Simulation summary

compound, space group, case, method, remark, result, measured
tetragonal Rb2MnCl5Br, I4mm, -, MACE-MPA-0 (machine-learned potential), -, Hill-averaged shear modulus GH 7.27 GPa; Hill Young's modulus EH 18.23 GPa; C11 23.44 GPa; C12 7.44 GPa; C13 7.79 GPa; C33 18.92 GPa, -
tetragonal Ca4GeS5, I4, -, HSE06, -, theoretical Eg (direct) 3.324 eV; hole eff. mass (directional harmonic avg.) 0.722 mₑ, -
rhombohedral InGa2AlO6, R-3, -, HSE06, -, lattice parameter a 5.156 Å; unit-cell parameter c 13.64 Å; D_calc 5.982 g cm⁻³; average nearest-neighbor distance ⟨dNN⟩ 1.928 Å, -
InSb-IV, Cmcm, -, LDA, -, density of states within about 0.4 eV of the Fermi energy 0.382 states/eV per atom, -
orthorhombic K2OsO2Br2Cl2, Fmmm, -, LDA, -, ΔEf -1.43 eV atom⁻¹, -
orthorhombic VPd5, Cmmm, -, r²SCAN, -, D_calc 11.01 g cm⁻³; average nearest-neighbor distance ⟨dNN⟩ 2.708 Å; lattice parameter a 3.880 Å; b 11.64 Å; unit-cell parameter c 3.893 Å; average distance from the Pd site to its 12 nearest neighbors 2.752 Å, -
tetragonal Rb2K2Na4SeS3, I4mm, -, SevenNet-0 (machine-learned potential), -, ΔEf -1.08 eV atom⁻¹, -
cubic SrCa3Cu, Pm-3m, with the lattice vectors of SrCa3Pt, BEEF-vdW, doubtful, density of states within about 0.2 eV of the Fermi energy 1.171 states/eV per atom, -
monoclinic PbN3Cl, P21/m, -, LDA, -, theoretical Eg (direct) 2.801 eV, -
orthorhombic In4AlP4Bi, Imm2, -, HSE12s, doubtful, theoretical Eg (direct) 0.375 eV, -
Tl2PBi, I-42d, -, PBEsol, -, bulk modulus K 40 GPa, -
tetragonal MgAg2SiSe4, I-42m, -, PBEsol, -, Hill-averaged shear modulus GH 14.74 GPa; Hill Young's modulus EH 40.70 GPa; C11 69.16 GPa; C12 51.25 GPa; C13 49.73 GPa, -
orthorhombic LiMgGaO3, Imm2, -, PBEsol, -, ΔEf -2.31 eV atom⁻¹, -
cubic BaSrFe2C6, Fm-3m, with the lattice vectors of BaSrFe2O6, HSE06, doubtful; without LO-TO splitting, highest-frequency Γ mode without LO–TO splitting 574 cm^-1, -
NiAs-type AlP, P63/mmc, at p = 4 GPa, r²SCAN, -, lattice parameter a 3.557 Å; unit-cell parameter c 5.650 Å; D_calc 3.110 g cm⁻³; average nearest-neighbor distance ⟨dNN⟩ 2.492 Å; smallest first-neighbour distance of aluminum 2.492 Å; longest Al–neighbour distance in the first coordination sphere 2.492 Å, "AlP (cubic, F-43m) at ambient pressure: density 2.4 g/cm³ (300 K)"
tetragonal TaNi6Sn, P4/mmm, with the lattice vectors of TaPt6Sn, MACE-MPA-0 (machine-learned potential), -, wavenumber of the lowest-lying optical phonon at the Brillouin zone centre (negative if imaginary) -81.57 cm^-1, -